Calculated properties

* α-cristobalite SiO2(101) with 4.9 single silanols per nm², band of the Si-O stretch of OH bonded to Si (mixed with the motion of the slab's own bonds; one mode per cell) at the reacting site before the step O-HfCl3* + H2O → O-HfCl2(OH)* + HCl (earlier: HfCl4 binds at O-H and loses Cl as HCl), 1.6 nm² cell: rev-vdW-DF2 (remark: such values missed their lab check in r2SCAN+rVV10) vibrational frequency in the harmonic approximation 902 cm-1